{"formula": "low-density amorphous structure of InGaZnO₄ at 5.53 grams per cubic centimetre", "case": "O atom (bonded to 1 In, 1 Ga and 1 Zn; 2.84 Å from the defect) at interstitial H (charge -1; as H on metal; nearest metals Zn at 1.6 Å, Zn at 1.7 Å, In at 3.2 Å, In at 3.4 Å and Zn at 3.4 Å)", "xc": "r2SCAN", "remark": "not checked against measurements; a learned potential made the glass; usually not the lowest form at this charge; without the cell's charged background, about 0.2 eV higher per unit of positive charge; with the core hole its sign may differ", "initial-state contribution to the O 1s binding energy shift from the average over O atoms in the defect-free film [eV]": -0.23, "initial-state oxygen 1s core-electron binding energy minus that of the same atom without the defect [eV]": -0.02}